Q: What does r²SCAN+rVV10 give for YPTeS3 in P-1, triclinic?
A: The yttrium electric field gradient (Vzz) is -2.11 ×10²¹ V/m², the (Vxx − Vyy)/Vzz at the Y site is 0.52, the phosphorus electric field gradient (Vzz) is -2.88 ×10²¹ V/m², the (Vxx − Vyy)/Vzz at the P site is 0.18, the tellurium electric field gradient (Vzz) is 79.0 ×10²¹ V/m² and the (Vxx − Vyy)/Vzz at the Te site is 0.11.

Task: estimate the r²SCAN result for CaNi4Ir in Cmmm, orthorhombic.
Answer: calcium electric field gradient (Vzz) -1.92 ×10²¹ V/m², (Vxx − Vyy)/Vzz at the Ca site 0.96, magnitude of e²qQ/h at the Ca site 1.89 MHz and highest Ca NQR frequency 0.366 MHz

Task: estimate the r²SCAN+rVV10 result for C16H17ClN2O4 in P-1, triclinic.
Answer: chlorine electric field gradient (Vzz) 34.7 ×10²¹ V/m², (Vxx − Vyy)/Vzz at the Cl site 0.09, magnitude of e²qQ/h at the Cl site 68.5 MHz and highest Cl NQR frequency 34.3 MHz

Task: estimate the r²SCAN result for stannite CuZn2InSe4.
Answer: copper electric field gradient (Vzz) -0.056 ×10²¹ V/m², (Vxx − Vyy)/Vzz at the Cu site 0.00, magnitude of e²qQ/h at the Cu site 0.300 MHz, highest Cu NQR frequency 0.150 MHz, zinc electric field gradient (Vzz) 0.46 ×10²¹ V/m² and (Vxx − Vyy)/Vzz at the Zn site 0.00

Q: What does r²SCAN+rVV10 give for Li3YAc2Se6 in C2/m, monoclinic?
A: The yttrium electric field gradient (Vzz) is -1.62 ×10²¹ V/m², the (Vxx − Vyy)/Vzz at the Y site is 0.75, the actinium electric field gradient (Vzz) is -11.6 ×10²¹ V/m² and the (Vxx − Vyy)/Vzz at the Ac site is 0.67.

Q: What does r²SCAN give for GdAsO3 in P21/c, monoclinic?
A: The gadolinium electric field gradient (Vzz) is 9.80 ×10²¹ V/m², the (Vxx − Vyy)/Vzz at the Gd site is 0.72, the magnitude of e²qQ/h at the Gd site is 301 MHz, the highest Gd NQR frequency is 163 MHz, the arsenic electric field gradient (Vzz) is -27.1 ×10²¹ V/m² and the (Vxx − Vyy)/Vzz at the As site is 0.14.

Q: What does r²SCAN give for Co2Si-type distrontium germanide?
A: The germanium electric field gradient (Vzz) is 0.84 ×10²¹ V/m², the (Vxx − Vyy)/Vzz at the Ge site is 0.38, the magnitude of e²qQ/h at the Ge site is 3.99 MHz and the highest Ge NQR frequency is 0.658 MHz.

Q: What does r²SCAN give for Sc5ZrRu4 in P4/mmm, tetragonal?
A: The zirconium electric field gradient (Vzz) is -1.82 ×10²¹ V/m², the (Vxx − Vyy)/Vzz at the Zr site is 0.00, the magnitude of e²qQ/h at the Zr site is 7.73 MHz and the highest Zr NQR frequency is 2.32 MHz.

Q: What does r²SCAN give for LaAgSi in P63mc, hexagonal?
A: The silicon electric field gradient (Vzz) is -1.44 ×10²¹ V/m² and the (Vxx − Vyy)/Vzz at the Si site is 0.00.

Q: What does r²SCAN+rVV10 give for CsK2ScCl6 in R3, rhombohedral?
A: The cesium electric field gradient (Vzz) is 4.70 ×10²¹ V/m², the (Vxx − Vyy)/Vzz at the Cs site is 0.00, the magnitude of e²qQ/h at the Cs site is 0.390 MHz, the highest Cs NQR frequency is 0.084 MHz, the scandium electric field gradient (Vzz) is -0.155 ×10²¹ V/m² and the (Vxx − Vyy)/Vzz at the Sc site is 0.00.

Q: What does r²SCAN give for HoAuGe in P63mc, hexagonal?
A: The germanium electric field gradient (Vzz) is 4.10 ×10²¹ V/m², the (Vxx − Vyy)/Vzz at the Ge site is 0.00, the magnitude of e²qQ/h at the Ge site is 19.4 MHz and the highest Ge NQR frequency is 3.24 MHz.

Q: What does r²SCAN give for Sc3Co8Ga in R3m, rhombohedral?
A: The gallium electric field gradient (Vzz) is -0.46 ×10²¹ V/m², the (Vxx − Vyy)/Vzz at the Ga site is 0.00, the magnitude of e²qQ/h at the Ga site is 1.91 MHz and the highest Ga NQR frequency is 0.957 MHz.

Task: estimate the r²SCAN result for CrFe2Ni in I4/mmm.
Answer: chromium electric field gradient (Vzz) -0.69 ×10²¹ V/m², (Vxx − Vyy)/Vzz at the Cr site 0.00, magnitude of e²qQ/h at the Cr site 2.49 MHz, highest Cr NQR frequency 1.24 MHz, iron electric field gradient (Vzz) 3.84 ×10²¹ V/m² and (Vxx − Vyy)/Vzz at the Fe site 0.00

Q: What does r²SCAN give for HfRuRhZn in Pmmm, orthorhombic?
A: The hafnium electric field gradient (Vzz) is 3.89 ×10²¹ V/m², the (Vxx − Vyy)/Vzz at the Hf site is 0.35, the magnitude of e²qQ/h at the Hf site is 317 MHz, the highest Hf NQR frequency is 67.1 MHz, the ruthenium electric field gradient (Vzz) is -7.39 ×10²¹ V/m² and the (Vxx − Vyy)/Vzz at the Ru site is 0.12.

Q: What does r²SCAN give for La2ZnO4 in C2/m, monoclinic?
A: The zinc electric field gradient (Vzz) is -16.6 ×10²¹ V/m², the (Vxx − Vyy)/Vzz at the Zn site is 0.06, the magnitude of e²qQ/h at the Zn site is 49.0 MHz and the highest Zn NQR frequency is 14.7 MHz.

Task: estimate the r²SCAN result for ordered Pd3In0.25Ga0.75 in P4/mmm, tetragonal.
Answer: indium electric field gradient (Vzz) 0.97 ×10²¹ V/m², (Vxx − Vyy)/Vzz at the In site 0.00, magnitude of e²qQ/h at the In site 18.0 MHz and highest In NQR frequency 3.01 MHz